First-principles data

With r2SCAN+U+rVV10, we obtain for monoclinic Pu2VCl8 (No. 12) a hole effective mass along b of 2.9 m_0.
Calculations on monoclinic NaBC6H3F5 (No. 4) with r2SCAN+rVV10 yield an effective hole mass along a direction tilted 2° from the normal to the b–c plane of 1.9 m_0, a hole effective mass along b of 12 m_0 and a hole effective mass at 2° from the c axis of 15 m_0.
Calculations on monoclinic Ag3UCl2F6 (No. 12) with r2SCAN+U yield a mh* at 11° from [101] of 1.3 m_0, a hole effective mass along b of 2.3 m_0 and a hole effective mass at 27° from the c axis of 6.8 m_0.
With r2SCAN+rVV10, we obtain for monoclinic Cs3NdBi2Te6 (No. 12) a hole effective mass along b of 0.87 m_0, a valence-band hole effective mass at an angle of 2° to a of 0.92 m_0 and a hole effective mass at 2 degrees from the direction perpendicular to the ab plane of 4.7 m_0.
Calculations on monoclinic CaVBr4 (No. 12) with r2SCAN+U+rVV10 yield a hole effective mass along b of 3.5 m_0 and a hole effective mass at 30 degrees from the direction perpendicular to the ab plane of 5.6 m_0.
Calculations on Zn2InSbO6 (C2/c) with r²SCAN yield a hole effective mass along b of 1.4 m_0, a hole effective mass at 3 degrees from the direction perpendicular to the ab plane of 3.5 m_0 and a valence-band hole effective mass at an angle of 3° to a of 8.8 m_0.
Calculations on monoclinic ordered ZnSnSb0.5P1.5 (No. 5) with r2SCAN+rVV10 yield a valence-band hole effective mass at an angle of 19° to a of 0.14 m_0, a hole effective mass along b of 0.39 m_0 and a hole effective mass at 19 degrees from the direction perpendicular to the ab plane of 1.6 m_0.
Calculations on monoclinic AgIrS2 (No. 13) with r²SCAN yield a mh* at 18° from [10−1] of 0.25 m_0, a mh* at 11° from [101] of 0.86 m_0 and a hole effective mass along b of 1.2 m_0.
Calculations on monoclinic ordered Na0.5Li0.5VO3 (No. 15) with r²SCAN yield an effective hole mass along a direction tilted 12° from the normal to the b–c plane of 5.2 m_0, a hole effective mass at 12° from the c axis of 32 m_0 and a hole effective mass along b of 34 m_0.
With r²SCAN, we obtain for monoclinic Li2Sr4Al2Ta2ON8 (No. 14) a hole effective mass along b of 1.7 m_0, a hole effective mass perpendicular to the ab plane of 2.1 m_0 and a m*h,a of 5.2 m_0.
Calculations on trigonal LaFePoO6 (No. 163) with r2SCAN+U yield a valence-band hole effective mass within the ab plane of 6.3 m_0 and a hole effective mass along [001] of 6.5 m_0.
Calculations on rhombohedral Li2CaHgCl6 (No. 146) with r²SCAN yield a valence-band hole effective mass within the ab plane of 4.9 m_0 and a hole effective mass along [001] of 4.4 m_0.
Calculations on orthorhombic GdAsTe (No. 62) with r2SCAN+rVV10 yield a m*h,a of 0.26 m_0, a hole effective mass along b of 0.36 m_0 and a hole effective mass along [001] of 1.1 m_0.
With r2SCAN+rVV10, we obtain for C8H8CaO8 (P-1) a valence-band hole effective mass at an angle of 10° to a of 38 m_0.
Calculations on rhombohedral BaCo3V2O8(OH)2 (No. 166) with r2SCAN+U yield a valence-band hole effective mass within the ab plane of 6.0 m_0.
With r2SCAN+rVV10, we obtain for triclinic C15H15NSe2 (No. 2) a hole effective mass at 3° from the c axis of 4.8 m_0.
Calculations on monoclinic La2B8O15 (No. 13) with r²SCAN yield a hole effective mass along [001] of 1.6 m_0 and a hole effective mass along b of 12 m_0.
Calculations on Rb4ZnBi2 (R-3m) with r2SCAN+rVV10 yield a valence-band hole effective mass within the ab plane of 2.2 m_0 and a hole effective mass along [001] of 12 m_0.
With r2SCAN+U, we obtain for VAs2O7 (P21) a hole effective mass at 4° from the c axis of 28 m_0 and a hole effective mass along b of 30 m_0.
With r²SCAN, we obtain for orthorhombic K2F3 (No. 74) a m*h,a of 2.2 m_0 and a hole effective mass along b of 5.6 m_0.
Calculations on tetragonal Bi2PdO4 (No. 130) with r²SCAN yield a valence-band hole effective mass within the ab plane of 17 m_0 and a hole effective mass along [001] of 0.39 m_0.
With r2SCAN+U, we obtain for monoclinic ZnCrF5 (No. 15) a hole effective mass at 3° from the c axis of 6.5 m_0, an effective hole mass along a direction tilted 3° from the normal to the b–c plane of 11 m_0 and a hole effective mass along b of 16 m_0.
Calculations on orthorhombic CaPdO3 (No. 74) with r²SCAN yield a hole effective mass along b of 1.1 m_0, a m*h,a of 1.9 m_0 and a hole effective mass along [001] of 4.9 m_0.
Calculations on tetragonal K2TeO2F4 (No. 87) with r²SCAN yield a valence-band hole effective mass within the ab plane of 8.2 m_0.
With r2SCAN+rVV10, we obtain for triclinic C14H10ClNO6 (No. 2) a mh* at 9° from [1−10] of 4.1 m_0, a mh* at 10° from [11−1] of 13 m_0 and a mh* at 15° from [111] of 27 m_0.
Calculations on triclinic Na2AuTeI6 (No. 1) with r2SCAN+rVV10 yield a mh* (25° from b*) of 0.29 m_0, a mh* at 17° from [1−1−1] of 0.73 m_0 and a valence-band hole effective mass at an angle of 21° to a of 1.4 m_0.
Calculations on Cs4TeSe (P4/mmm) with r2SCAN+rVV10 yield a valence-band hole effective mass within the ab plane of 2.3 m_0 and a hole effective mass along [001] of 3.9 m_0.
With r²SCAN, we obtain for monoclinic ErTmO2Se (No. 11) a hole effective mass along b of 0.31 m_0, a hole effective mass at 6 degrees from the direction perpendicular to the ab plane of 3.3 m_0 and a valence-band hole effective mass at an angle of 6° to a of 7.0 m_0.
Calculations on MnGa2TeO8 (Cmmm) with r2SCAN+U yield a m*h,a of 1.3 m_0, a hole effective mass along b of 2.1 m_0 and a hole effective mass along [001] of 2.4 m_0.
With r²SCAN, we obtain for SrNb3O7N (Cm) a hole effective mass along b of 4.0 m_0.
Calculations on triclinic LiGa(PO4)F (No. 2) with r²SCAN yield a hole effective mass at 13° from the b axis of 2.2 m_0, a mh* at 20° from [111] of 4.5 m_0 and a mh* at 11° from [10−1] of 31 m_0.
With r²SCAN, we obtain for tetragonal LiSr2AgO4 (No. 123) a valence-band hole effective mass within the ab plane of 1.1 m_0 and a hole effective mass along [001] of 3.5 m_0.